Relaxed structures from a DFT study of the gas-phase insertion WOF4 + SiHCl → WO(SiHClF)F3

They can include metastable forms and fragments. Learned potentials proposed many of the starting structures.

A free molecule (1 Cl, 4 F, 1 H, 1 O, 1 Si and 1 W atoms, singlet), relaxed in ωB97X-D3(BJ):
9
pbc="F F F"
W 0.483 0.805 0.761
F 0.178 0.824 2.606
F 1.588 -0.676 0.974
F -1.164 1.588 0.453
F -1.279 -0.065 -2.147
Si -0.379 -0.778 -1.045
H 0.621 -1.619 -1.727
Cl -1.566 -1.946 0.144
O 1.516 1.867 -0.018

The reactants' complex (1 Cl, 4 F, 1 H, 1 O, 1 Si and 1 W atoms, singlet), relaxed in ωB97X-D3(BJ):
9
pbc="F F F"
W -0.876 0.425 0.137
F 0.169 -1.176 0.736
F -1.422 1.878 -0.831
F -1.672 -0.769 -1.025
F 0.457 1.375 0.99
O -2.001 0.385 1.366
Si 1.742 -1.592 -0.316
H 2.52 -0.647 0.575
Cl 1.083 0.121 -1.63

The reactants' complex (1 Cl, 4 F, 1 H, 1 O, 1 Si and 1 W atoms, singlet), relaxed in ωB97X-D3(BJ):
9
pbc="F F F"
W -0.794 -0.218 -0.558
F 1.269 0.645 -0.353
F -0.906 0.865 -2.038
F 0.192 -1.463 -1.507
F -1.144 1.217 0.551
O -2.277 -0.976 -0.54
Si 2.114 0.088 1.077
H 1.444 1.122 1.964
Cl 0.103 -1.281 1.403
